First-principles data

Mo₂TlCsO₈ (P-3m1, trigonal)
functional: r2SCAN shifted to the HSE06 gap
ordinary refractive index at 589 nm: 1.85
index of refraction along c at a wavelength of 589 nm: 1.87

BiAlGeO5 (C2/c)
functional: r2SCAN shifted to the HSE06 gap
refractive index at 589 nm for light polarized at 16° to a: 2.08
b-axis refractive index at 589 nm: 2.13
refractive index n for 589 nm light polarised at 39° to the c axis: 2.13

VLiHP₂O₇ (P-1, triclinic)
functional: r2SCAN+U shifted to the HSE06 gap
refractive index n for 589 nm light polarised at 47° to the c axis: 1.64
real part of the refractive index at 589 nm with the electric field 23° off the b axis: 1.66
refractive index n for 589 nm light polarised at 49° to the c axis: 1.69

Au₂F₅ (P-1, triclinic)
functional: r2SCAN shifted to the HSE06 gap
refractive index at 589 nm for light polarized at 34° to a: 2.14
refractive index n for 589 nm light polarised at 35° to the c axis: 2.65
refractive index at 589 nm for light polarized at 57° to a: 3.06

GdTlSe₂ (R-3m, rhombohedral)
functional: r2SCAN+rVV10 shifted to the HSE06 gap
ordinary refractive index at 589 nm: 3.00
index of refraction along c at a wavelength of 589 nm: 3.08

HgCsSbTe₃ (Cmc2₁, orthorhombic)
functional: r2SCAN+rVV10 shifted to the HSE06 gap
refractive index for 589 nm light polarised parallel to the a-axis: 4.93
b-axis refractive index at 589 nm: 3.97
index of refraction along c at a wavelength of 589 nm: 3.85

LiV₂P₃O₁₂ (P2₁/c, monoclinic)
functional: r2SCAN+U shifted to the HSE06 gap
b-axis refractive index at 589 nm: 1.97
refractive index n for 589 nm light polarised at 24° to the c axis: 1.98
refractive index at 589 nm for light polarized at 59° to a: 2.07

Ag2Bi2S3Cl2 (P-1)
functional: r2SCAN shifted to the HSE06 gap
n (λ = 589 nm, E ⊥ ac): 2.71
index of refraction along c at a wavelength of 589 nm: 2.84
refractive index for 589 nm light polarised parallel to the a-axis: 2.92

Nb₄CsCl₁₁ (Pmma, orthorhombic)
functional: r2SCAN shifted to the HSE06 gap
refractive index for 589 nm light polarised parallel to the a-axis: 1.52
b-axis refractive index at 589 nm: 2.56
index of refraction along c at a wavelength of 589 nm: 1.90

C₄H₄O₅N (P-1, triclinic)
functional: r2SCAN+rVV10 shifted to the HSE06 gap
refractive index n for 589 nm light polarised at 50° to the c axis: 1.56
refractive index at 589 nm for light polarized at 37° to a: 1.77
refractive index n for 589 nm light polarised at 41° to the c axis: 1.88

CsCdFe2Cl8 (P-1)
functional: r2SCAN+U+rVV10 shifted to the HSE06 gap
refractive index n for 589 nm light polarised at 4° to the c axis: 1.88
n (λ = 589 nm, E nearly ⊥ bc): 1.88
n (λ = 589 nm, E ⊥ ac): 1.91

CoRe2O8 (P-3m1)
functional: r2SCAN+U+rVV10 shifted to the HSE06 gap
ordinary refractive index at 589 nm: 2.07
index of refraction along c at a wavelength of 589 nm: 2.05

NaSr3BiO6 (R-3c)
functional: r2SCAN shifted to the HSE06 gap
ordinary refractive index at 589 nm: 1.95
index of refraction along c at a wavelength of 589 nm: 1.93

Cu₂Al₆O₁₇B₄ (Cm, monoclinic)
functional: r2SCAN shifted to the HSE06 gap
refractive index for 589 nm light polarised parallel to the a-axis: 1.59
refractive index at 589 nm normal to the ab plane: 1.59
b-axis refractive index at 589 nm: 1.64

V₃MgO₈ (Cm, monoclinic)
functional: r2SCAN+U shifted to the HSE06 gap
refractive index n for 589 nm light polarised at 3° to the c axis: 2.05
b-axis refractive index at 589 nm: 2.94
n (λ = 589 nm, E nearly ⊥ bc): 2.82

GdIrBr6 (C2)
functional: r2SCAN+rVV10 shifted to the HSE06 gap
refractive index at 589 nm for light polarized nearly perpendicular to the ab plane: 2.15
refractive index at 589 nm for light polarized at 5° to a: 2.21
b-axis refractive index at 589 nm: 2.21

NpNa₂K₂S₄ (C2/m, monoclinic)
functional: r2SCAN+rVV10 shifted to the HSE06 gap
refractive index at 589 nm for light polarized at 25° to a: 1.94
b-axis refractive index at 589 nm: 2.06
refractive index n for 589 nm light polarised at 62° to the c axis: 2.11

C₁₄H₉Cl₃N₂OS (P-1, triclinic)
functional: r2SCAN+rVV10 shifted to the HSE06 gap
real part of the refractive index at 589 nm with the electric field 16° off the b axis: 1.74
refractive index at 589 nm for light polarized at 43° to a: 1.88
refractive index n for 589 nm light polarised at 29° to the c axis: 1.99

RbZnScBr6 (P312)
functional: r2SCAN+rVV10 shifted to the HSE06 gap
ordinary refractive index at 589 nm: 1.89
index of refraction along c at a wavelength of 589 nm: 1.84

CrSr₂Cl₆ (P2₁/c, monoclinic)
functional: r2SCAN+U+rVV10 shifted to the HSE06 gap
refractive index at 589 nm for light polarized at 5° to a: 1.76
b-axis refractive index at 589 nm: 1.77
refractive index at 589 nm for light polarized nearly perpendicular to the ab plane: 1.78

C₂₈H₁₂F₄I₂N₂ (P-1, triclinic)
functional: r2SCAN+rVV10 shifted to the HSE06 gap
refractive index at 589 nm for light polarized at 31° to a: 1.58
real part of the refractive index at 589 nm with the electric field 38° off the b axis: 2.26
refractive index n for 589 nm light polarised at 21° to the c axis: 2.76

WNaF₅ (C2/c, monoclinic)
functional: r2SCAN+U shifted to the HSE06 gap
index of refraction along c at a wavelength of 589 nm: 1.48
b-axis refractive index at 589 nm: 1.53
refractive index n at 589 nm for polarisation normal to (100): 1.53

Nb₃MnO₆ (C2/m, monoclinic)
functional: r2SCAN+U shifted to the HSE06 gap
b-axis refractive index at 589 nm: 2.28
index of refraction along c at a wavelength of 589 nm: 2.39
refractive index n at 589 nm for polarisation normal to (100): 2.94

Mn₂O₂H₂BrCl (P3m1, trigonal)
functional: r2SCAN+U+rVV10 shifted to the HSE06 gap
ordinary refractive index at 589 nm: 1.90
index of refraction along c at a wavelength of 589 nm: 1.91

V₂MnO₅ (Cmcm, orthorhombic)
functional: r2SCAN+U shifted to the HSE06 gap
refractive index for 589 nm light polarised parallel to the a-axis: 2.25
b-axis refractive index at 589 nm: 3.30
index of refraction along c at a wavelength of 589 nm: 3.00

AcSeI (P4/nmm, tetragonal)
functional: r2SCAN+rVV10 shifted to the HSE06 gap
ordinary refractive index at 589 nm: 2.43
index of refraction along c at a wavelength of 589 nm: 2.35

Ga₃LiCs₂F₁₂ (R-3m, rhombohedral)
functional: r2SCAN shifted to the HSE06 gap
ordinary refractive index at 589 nm: 1.46
index of refraction along c at a wavelength of 589 nm: 1.48

BaW2TeO9 (P21)
functional: r2SCAN shifted to the HSE06 gap
refractive index at 589 nm for light polarized at 43° to a: 2.10
refractive index n for 589 nm light polarised at 44° to the c axis: 2.17
b-axis refractive index at 589 nm: 2.19

BaNpO₂(PO₄)·H₂O (P2₁/c, monoclinic)
functional: r2SCAN shifted to the HSE06 gap
b-axis refractive index at 589 nm: 1.67
refractive index at 589 nm normal to the ab plane: 1.69
refractive index for 589 nm light polarised parallel to the a-axis: 1.84

Ru₂NiBa₃O₉ (P-3m1, trigonal)
functional: r2SCAN+U shifted to the HSE06 gap
ordinary refractive index at 589 nm: 2.80
index of refraction along c at a wavelength of 589 nm: 2.81

C₈H₁₅F₆N₂P (P2₁/m, monoclinic)
functional: r2SCAN+rVV10 shifted to the HSE06 gap
b-axis refractive index at 589 nm: 1.46
refractive index at 589 nm for light polarized at 34° to a: 1.56
refractive index n for 589 nm light polarised at 19° to the c axis: 1.60

Tl5Se2Cl (P4/ncc)
functional: r2SCAN+rVV10 shifted to the HSE06 gap
ordinary refractive index at 589 nm: 4.23
index of refraction along c at a wavelength of 589 nm: 4.31